1. Ge at the Σ5 (210)[001] symmetric tilt grain boundary in bcc Mo, substituting for Mo 1.0 Å from the boundary plane, one solute atom per 0.89 nm²: r2SCAN (remark: this method missed its lab check) segregation energy relative to a substitutional site in bulk Mo (negative = favorable segregation) -0.54 eV
2. a-In–Ga–Zn–O with cation ratio In:Ga:Zn = 2:1:1, O atom (bonded to 3 In and 1 Ga; 3.99 Å from the defect) at interstitial H (charge -1; as a hydroxyl; nearest metals Zn at 2.5 Å, Zn at 2.6 Å, Ga at 2.7 Å, In at 2.8 Å and Ga at 3.0 Å): r2SCAN (remark: not checked against measurements; a learned potential made the glass; the structure isn't a minimum in HSE06; metals trap two of the electrons, and in HSE06 such forms are almost never as stable as charge +1; includes a lasting rearrangement of the glass; without the cell's charged background, about 0.2 eV higher per unit of positive charge; with the core hole its sign may differ) initial-state O 1s core-level binding energy shift relative to the O average in the defect-free film -0.25 eV, defect-induced initial-state shift in the O 1s binding energy of the same atom 0.18 eV
3. oxygen adatom on CH₂CHCH₂-precovered iridium (111) (2.9 × 10¹⁴ CH₂CHCH₂ per cm²), 1.03 nm² of surface per periodic cell: rev-vdW-DF2 minimum bond length from adsorbed-species oxygen to surface iridium 2.07 Å
4. α-quartz SiO2 in P3221, P on Si's site next to interstitial O, charge 0, spin 1/2, about C2 symmetry, nucleus: Si with 4 O at 1.60 to 1.64 Å, 4.04 Å from the atom with the most spin, mean of 2 alike: r2SCAN on HSE06 geometries (remark: the isotropic part lacks core polarization) ²⁹Si a_iso 0.32 MHz, b(²⁹Si) (A∥ = a + 2b) -0.23 MHz
5. H-passivated 4H-SiC(0001) with one H atom per top-layer Si, aniline adsorbed, cell footprint 0.98 nm²: transition-state theory on rev-vdW-DF2//r2SCAN+rVV10 (remark: not checked against measurements; on the hexagonally stacked one of this polytype's two terraces) log10 of the first-order rate constant for molecular desorption in s⁻¹ at 150 °C 12.6
6. gaseous (CF3)2CFOCH2: ωB97M-V//ωB97X-D3(BJ) (remark: not checked against measurements) adiabatic ionization energy 7.90 eV
7. one F atom on free-standing graphene with a six-atom hole (one ring) whose 6 rim atoms each carry one H, at the TS for diffusion through the layer: r2SCAN+rVV10 (remark: the top is no saddle, but the path's highest minimum) distance to the membrane center plane 0.21 Å, Bader net charge Q_F -0.83 e, magnetic moment in the PAW sphere of F 0.00 μB, distance from the guest F to the nearest H atom in the sheet 1.80 Å, maximum displacement d_max of any atom in the sheet 0.06 Å, sheet distortion energy ΔE_dist 0.04 eV
8. rutile (110) TiO₂/HfO₂ SL, 3 and 1 cation planes in turn, stress-free, space group Pm, the ideal rutile cell's axes a ≤ b, single domain at 0 K and fixed strain: r2SCAN+rVV10 with PBEsol's Born charges and ε∞ (remark: this method missed its lab check; the rutile cell can't hold a distortion that may lower it; the cell is polar, so this may be a frozen ferroelectric's response; undoped rutile TiO2 comes out much too soft) minimum principal static relative permittivity 27.9, intermediate principal static relative permittivity 82.7, maximum principal static relative permittivity 244
9. gas-phase dissociative electron attachment e⁻ + GeMeCl2 → GeMeCl⁻ + Cl: B2GP-PLYP-D3(BJ)//ωB97X-D3(BJ) (remark: not checked against measurements) 0 K thermochemical threshold energy 1.63 eV
10. clean Si(001)-2×1, reaction GeH4(g) → GeH3* + H* (dissociative adsorption) at the two atoms of one dimer (bare Si and bare Si), 2.36 nm² cell: r2SCAN+rVV10 length of the newly formed Ge-Si bond in the product 2.38 Å, length of the newly formed H-Si bond in the product 1.49 Å
11. hexagonal Ru in #194, randomly placed interstitial B atoms, 12.0 defects per 100 lattice sites: PBEsol g(E_F), electronic density of states per atom at the Fermi level 0.82 states/(eV atom)
12. monoclinic ZrO₂, nitrogen at an interstitial site (Nᵢ), charge 0, spin 1/2, about C1 symmetry, nucleus: Zr with 7 O at 2.10 to 2.32 Å and 1 N at 2.20 Å, 2.2 Å from the atom with the most spin: r2SCAN on HSE06 geometries (remark: this charge is never the stable one; the isotropic part is numerically unsure by about 3 MHz; the isotropic part lacks core polarization; in a test radical the isotropic part was over 25% off the all-electron value) a_iso(⁹¹Zr) 5.74 MHz
13. the reaction SiH3OC(CH3)(CHC(CH3)(O))* → acac* + SiH3* on Si-terminated CoSi2(111), acac: acetylacetonate: harmonic transition-state theory on optB88-vdW//rev-vdW-DF2 (remark: the same calculation in rev-vdW-DF2 missed its lab check on barriers; a lower, chelated state may have been missed) log10 k_fwd (s⁻¹) at 200 °C 6.3, log10 k_fwd (s⁻¹) at 300 °C 7.7, log10 k_fwd (s⁻¹) at 400 °C 8.6
14. HF-mediated Si–O bond hydrolysis in SiF₃–OSi(OH)₃ (SiO₂ cluster model) in water, extra explicit waters: 3, etchant: 1 M, mechanism: associative: ωB97M-V/SMD//B3LYP-D4 (remark: this method missed its lab check) electronic energy of the pre-reaction complex with respect to the separated reactants -45.6 kJ mol⁻¹, electronic energy of TS1 (Si–O bond formation and H transfer) relative to the separated reactants -46.9 kJ mol⁻¹, electronic energy ΔE of the first intermediate (an adduct) with the separated reactants as zero -59.8 kJ mol⁻¹, relative electronic energy of TS2 (2 H transfers, separated reactants as zero) -45.0 kJ mol⁻¹, electronic energy of the second intermediate (adduct) relative to the isolated reactants -60.4 kJ mol⁻¹, electronic energy of the third saddle point (H transfer) relative to the separated-reactant limit -36.2 kJ mol⁻¹
15. a-In–Ga–Zn–O with cation ratio In:Ga:Zn = 1:3:6, O atom (bonded to 1 Ga and 3 Zn; 3.28 Å from the defect) at an O vacancy (charge +2; the missing O was bonded to 1 Ga and 3 Zn; nearest metals Ga at 2.1 Å, Zn at 2.4 Å, Zn at 2.4 Å, Zn at 2.6 Å and Zn at 2.9 Å): r2SCAN (remark: not checked against measurements; a learned potential made the glass; includes a lasting rearrangement of the glass; without the cell's charged background, about 0.2 eV higher per unit of positive charge; with the core hole its sign may differ) initial-state O 1s core-level binding energy shift relative to the O average in the defect-free film 0.04 eV, defect-induced initial-state shift in the O 1s binding energy of the same atom -0.09 eV
16. gas-phase dissociative ionization e⁻ + Ga(O)Me → GaO⁺ + CH3 + 2 e⁻: B2GP-PLYP-D3(BJ)//ωB97X-D3(BJ) (remark: not checked against measurements) 0 K thermochemical threshold energy 12.95 eV
17. bare Cu(100), ordered monolayer of the sulfonic acid C12H26O3S (R-SO3H → RSO3* + ½ H2, R = dodecyl): rev-vdW-DF2 (remark: this kind of calculation missed its lab check) molecular areal density of lowest energy per molecule (candidates 3.94, 4.51 and 5.26) 4.51 molecules/nm²
18. interstitial H in loosely packed, low-density amorphous InGaZnO₄ (5.53 g/cm³): HISS (remark: a learned potential made the glass; leaves out levels buried in the valence band) site-to-site standard deviation of the filled Kohn-Sham H level, q = -1 0.24 eV
19. aluminum substituting for gallium together with added hydrogen near the amorphous SiO₂/amorphous InGaZnO₄ interface, at a depth of 0.3 Å in amorphous InGaZnO₄ from interface 1: r2SCAN (remark: one site in one model; not checked against measurements) hydrogen binding energy (positive when bound, relative to the free atom) for E_F at the top of the valence band of amorphous InGaZnO₄ 4.71 eV, energy gain on capture of a free H atom (positive if bound), Fermi level at the centre of the a-InGaZnO₄ gap 3.96 eV, E_b(H) at E_F = E_C of a-InGaZnO₄ (vs. free H atom, E_b > 0 means bound) 3.20 eV
20. C diffusion along the coincidence interface of Rh(111) with β-Si3N4(0001), matched at 25:3 surface cells, rotated by 30°, Si3N4 strained by 2% and 2%: PBEsol (remark: the same calculation in r2SCAN missed its lab check; an idealized interface) interstitial C E_m ∥ [1̄01] 1.69 eV, interstitial C E_m ∥ [12̄1] 1.69 eV
21. a-Ta₂O₅ (4.7 OH/nm²), inhibitor layer of acetylacetone (enol) (bound by Hacac + OH* → C5H7O2* + H2O), cell footprint 1.27 nm²: optB88-vdW//r2SCAN+rVV10 (remark: r2SCAN+rVV10 missed its lab check on layers' densities and losses; one patch of a glass that a learned potential made; the slab has a lower form) saturation coverage θ_sat (filled until no sites remain or further molecules gain over 1.0 eV less than the first) 3.1 molecules per nm²
22. isolated F⁰–Ti⁰ atom pair, unrestricted formalism, lowest electronic state obtained: scalar-relativistic PBE0 (remark: unlike r2SCAN's) net unpaired electron count at an internuclear distance of 1.4 Å 1
23. tetragonal HfSiO₄ in #141, vacancy–hydrogen complex (V_O–Hᵢ), charge -2, spin 1/2, about C1 symmetry, nucleus: O with 1 Si at 1.62 Å and 2 Hf at 2.17 to 2.19 Å, 3.7 Å from the atom with the most spin: HSE06 p-projected spin magnetization within the atom's PAW sphere 0.009 electrons
24. B2 PdBe in Pm-3m: LAK (remark: not checked against measurements; the lattice has imaginary phonons at 295 K in one or more functionals) spin-summed Fermi surface area 38.2 Å⁻², v_F (Fermi-surface average) 8.73 ×10⁵ m/s, g(E_F), electronic density of states per atom at the Fermi level 0.515 states/(eV atom)
25. NiAs-type CuSn, DFT-r2SCAN optimised crystal structure: LAK + Boltzmann transport with a constant mean free path (remark: not checked against measurements) transverse orbital magnetoresistance Δρ/ρ at Bλ = 100 T nm (averaged over three axes) 0.99 %, transverse orbital magnetoresistance Δρ/ρ at Bλ = 1000 T nm (averaged over three axes) 30 %, longitudinal orbital MR (three-axis average, field × mean free path = 100 T nm) 0.50 %, longitudinal orbital MR (three-axis average, field × mean free path = 1000 T nm) 14 %
26. C₂H₆_ads → C₂H₅_ads + H_ads on aluminum-terminated Al₃Ti(110): rev-vdW-DF2 (remark: this method missed its lab check) transition-state energy relative to the adsorbed reactant 1.60 eV, saddle-point energy with respect to the gaseous reactant 1.40 eV
27. gas-phase oxidative addition Ru(C2H5)Cp(CO) + H2O → RuH(C2H5)Cp(OH)(CO): ωB97M-V//ωB97X-D3(BJ) (remark: this method missed its lab check on transition metals' reaction enthalpies; a species has a lower, rearranged form) H(products) − H(reactants) at 298 K 70.9 kJ mol⁻¹, Δ_rG(100 °C, 1 bar) 126.4 kJ mol⁻¹, Δ_rG(200 °C, 1 bar) 141.4 kJ mol⁻¹, Δ_rG(300 °C, 1 bar) 156.2 kJ mol⁻¹, Δ_rG(400 °C, 1 bar) 170.9 kJ mol⁻¹
28. cubic Nb in #229, free-standing 0.66 nm thick (100) film, 4 atomic layers thick, [001] transport direction, T = 300 K: r2SCAN (remark: not checked against measurements; magnetic here, unlike the bulk, perhaps spuriously; functionals differ widely on its moments) Sharvin conductance per width G_Sh/W at a Fermi-level offset of -0.2 eV 10.2 G₀/nm, Sharvin conductance per width G_Sh/W at a Fermi-level offset of -0.1 eV 9.38 G₀/nm, Sharvin conductance per width G_Sh/W at a Fermi-level offset of +0.1 eV 8.70 G₀/nm, Sharvin conductance per width G_Sh/W at a Fermi-level offset of +0.2 eV 8.74 G₀/nm
29. pristine W(110), reaction MoCl5 → MoCl4* + Cl* at a full inhibitor layer of 1,3-diisopropylimidazol-2-ylidene (bound by IiPr → C9H15N2* + ½ H2; 1.3 per nm²), cell footprint 1.48 nm²: rev-vdW-DF2//r2SCAN+rVV10 (remark: not checked against measurements; an unconfirmed saddle; the inhibitors move aside, over an unknown barrier) saddle-point energy relative to the isolated reactants -5.57 eV, transition-state energy relative to the adsorbed state 0.11 eV, increase in TS energy caused by the inhibitor, relative to the uninhibited surface, each at its best site 0.57 eV
30. phosphosilicate glass (P/Si molar ratio 0.125, simulated as Si₃₂P₄O₇₄), one He atom: r2SCAN on r2SCAN+rVV10 geometries (remark: not checked against measurements; the glass is a bond-switching model) incorporation energy at the lowest-energy site (relative to the isolated gas species, negative if bound, median of 5 supercells) 0.00 eV
31. tetragonal P42/nmc ZrO₂ with La substituting 6.25% of the cation sites and charge-compensating vacancies on 1.56% of the O sites, Zr₃₀La₂O₆₃ SQS supercell, one configuration, matched to the polar phase's (111) plane at +1% biaxial strain, own lowest-energy orientation: r2SCAN+rVV10 (remark: not checked against measurements) mean high-frequency relative permittivity 5.03
32. one Ga atom on free-standing pristine monolayer 1T-HfS2, where it lands: r2SCAN+rVV10 (remark: the spin state depends on the k-mesh) site-projected moment of Ga (Hirshfeld scheme) 0.00 Bohr magnetons, total magnetisation 1 Bohr magnetons